monoclinic HfO2 (P21/c), N on O's site next to Ta on Hf's site, on the O site with 3 Hf neighbours at a mean 2.08 Å, net spin 1 μB at charge +3 and 0 μB at charge +2, in a metastable form at charge +3 by DFT (r2SCAN) (remark: one charge is never the lowest (negative U); the pair isn't bound at some charges; such barriers missed their lab check, and real ones can be far lower) → classical capture barrier from the configuration-coordinate curves (electron capture at charge +3) 1.84 eV